DFT results

We ran r2SCAN on an In atom (bonded to 5 O and 1 H; to 6 O without the defect; 2.33 Å from the defect) at an O vacancy holding one H (charge +1; as H on metal; the missing O was bonded to 2 In and 2 Zn; nearest metals Zn at 1.7 Å, In at 2.5 Å, In at 2.7 Å, Zn at 2.8 Å and Ga at 3.1 Å) in amorphous oxide with a metal composition of In:Ga:Zn = 5:1:3 (remark: such values missed their lab check, which had only other elements; a learned potential made the glass; includes a lasting rearrangement of the glass; the sign means little, as η is near 1) and found that its QCC C_Q for In-115 is 215 MHz and its quadrupole asymmetry parameter η is 0.98.
When an In atom (bonded to 6 O at 2.08 to 2.37 Å) in amorphous oxide with a metal composition of In:Ga:Zn = 4:1:1 (defect-free, quenched sample 2) is calculated with r2SCAN (remark: such values missed their lab check, which had only other elements; a learned potential made the glass; the sign means little, as η is near 1), the QCC C_Q for In-115 is 240 MHz and the quadrupole asymmetry parameter η is 0.93.
We ran LAK on r2SCAN geometries on an In atom (bonded to 5 O at 2.03 to 2.27 Å) in low-density a-InGaZnO4 (ρ = 5.53 g/cm³) (defect-free, quenched sample 5) (remark: such values missed their lab check, which had only other elements; a learned potential made the glass) and found that its QCC C_Q for In-115 is -241 MHz.
When an In atom (bonded to 6 O; 3.42 Å from the defect) at interstitial H (charge -1; as a hydroxyl; nearest metals Ga at 2.5 Å, In at 2.6 Å, Ga at 2.8 Å, In at 3.2 Å and In at 3.3 Å) in a-In-Ga-O (cation ratio In:Ga = 1:1) is calculated with HSE06 on r2SCAN geometries (remark: such values missed their lab check, which had only other elements; a learned potential made the glass; metals trap two of the electrons, and in HSE06 such forms are almost never as stable as charge +1), the QCC C_Q for In-115 is 267 MHz.
When an In atom (bonded to 6 O; 2.75 Å from the defect) at interstitial H (charge +1; as a hydroxyl; nearest metals In at 2.5 Å, In at 2.7 Å, In at 2.7 Å, In at 2.7 Å and Zn at 2.7 Å) in amorphous In-Ga-Zn oxide (In:Ga:Zn = 2:2:1) is calculated with LAK on r2SCAN geometries (remark: such values missed their lab check, which had only other elements; a learned potential made the glass; includes a lasting rearrangement of the glass), the QCC C_Q for In-115 is -225 MHz.
When an In atom (bonded to 6 O; to 5 O without the defect; 3.10 Å from the defect) at interstitial H (charge -1; as H on metal; nearest metals In at 1.7 Å, In at 2.0 Å, In at 3.0 Å, In at 3.1 Å and In at 3.1 Å) in a-In2O3 is calculated with HSE06 on r2SCAN geometries (remark: such values missed their lab check, which had only other elements; a learned potential made the glass; usually not the lowest form at this charge; includes a lasting rearrangement of the glass), the QCC C_Q for In-115 is 367 MHz.
When an In atom (bonded to 5 O at 2.06 to 2.30 Å) in amorphous In-Zn oxide (In:Zn = 1:2) (defect-free, quenched sample 2) is calculated with r2SCAN (remark: such values missed their lab check, which had only other elements; a learned potential made the glass), the QCC C_Q for In-115 is -164 MHz and the quadrupole asymmetry parameter η is 0.61.
When an In atom (bonded to 5 O; to 6 O without the defect; 3.91 Å from the defect) at an O vacancy (charge 0; the missing O was bonded to 3 Ga; nearest metals Ga at 1.5 Å, Ga at 1.7 Å, Ga at 2.6 Å, Ga at 3.4 Å and Zn at 3.4 Å) in amorphous oxide with a metal composition of In:Ga:Zn = 1:2:1 is calculated with HSE06 on r2SCAN geometries (remark: such values missed their lab check, which had only other elements; a learned potential made the glass), the QCC C_Q for In-115 is 201 MHz.